Calculated properties

We ran r²SCAN on an O atom (bonded to 2 In and 2 Zn; 3.06 Å from the defect) at an O vacancy (charge 0; the missing O was bonded to 1 In and 2 Zn; nearest metals Zn at 1.6 Å, Zn at 1.6 Å, In at 1.9 Å, Zn at 3.3 Å and Zn at 3.4 Å) in In-Zn-O in the amorphous phase (In:Zn at. ratio 1:2) (remark: such values missed their lab check; a learned potential made the glass) and found that its ¹⁷O NMR quadrupolar coupling parameter C_Q is -2.33 MHz and its electric-field-gradient (EFG) asymmetry η is 0.77.

We ran r2SCAN+rVV10//rev-vdW-DF2 on adsorbed AlCl3I → adsorbed AlCl3 + adsorbed I on η2-CuAl(001) with Al/Cu termination, lattice axes labelled so that b < c < a (remark: the same calculation in rev-vdW-DF2 missed its lab check) and found that its activation barrier relative to the adsorbed reactant is 0.10 eV.

We ran r2SCAN on HSE06 geometries on Al on C's site next to interstitial C in C (space group Fd-3m) (charge -2, spin 1/2, about Cs symmetry, nucleus: C with 4 C at 1.43 to 1.60 Å, 2.25 Å from the atom with the most spin, mean of 2 alike) and found that its net spin within the atom's Voronoi cell is 0.028 electrons.

When Fe on Bi's site in rhombohedral Bi2Te3 (space group R-3m) (in the growth that favours it most, with chemical potentials relative to the elements of -0.1 eV for Fe and -0.52 eV for Bi) is calculated with r2SCAN+rVV10 with HSE06 band edges (remark: not checked against measurements), the formation energy at the VBM for charge state -1 is 1.04 eV, the formation energy at the VBM for charge state -2 is 2.17 eV and the ΔHf (EF = E_VBM + Eg/2) is 0.62 eV.

We ran G0W0@ωB97X-D3(BJ)//ωB97X-D3(BJ) on gaseous Fe(C2Me2)(CO)3 (name: (2-butyne)tricarbonyliron) (remark: not checked against measurements) and found that its EB of occupied level 7 (numbered from the HOMO, degenerate levels grouped) is 14.6 eV, its EB of occupied level 8 (numbered from the HOMO, degenerate levels grouped) is 14.7 eV, its EB of occupied level 9 (numbered from the HOMO, degenerate levels grouped) is 14.9 eV, its EB of occupied level 10 (numbered from the HOMO, degenerate levels grouped) is 14.9 eV, its EB of occupied level 11 (numbered from the HOMO, degenerate levels grouped) is 15.6 eV and its EB of occupied level 12 (numbered from the HOMO, degenerate levels grouped) is 15.9 eV.

We ran r²SCAN on Sn(S) in zincblende SZn and found that its net atomic charge of Sn from Bader analysis, defect charge state +4 is 1.06 e, its net atomic charge of Sn from Bader analysis, defect charge state 0 is -0.12 e, its net atomic charge of Sn from Bader analysis, defect charge state -1 is -0.27 e and its net atomic charge of Sn from Bader analysis, defect charge state -2 is -0.37 e.

When interstitial Pt inside the layer in free-standing monolayer 2H-MoTe2 is calculated with HSE06 (remark: a hybrid suits the metal reservoir poorly; not checked against measurements), the neutral defect formation energy referenced to fcc Pt is 1.65 eV.

When Al(Zr)-N(O) in ordered Hf0.5Zr0.5O2 (space group Pc) (polar orthorhombic phase, Hf and Zr in alternate (001) planes, charge +3, spin 1/2, on the O site with 1 Hf and 2 Zr at a mean 2.11 Å, about C1 symmetry, nucleus: O with 1 Al at 1.90 Å, 1 Zr at 2.16 Å and 2 Hf at 2.22 to 2.27 Å, 2.59 Å from the atom with the most spin) is calculated with r2SCAN on HSE06 geometries, the eQV_zz/h at the ¹⁷O nucleus is -2.02 MHz and the net spin within the atom's Voronoi cell is 0.012 electrons.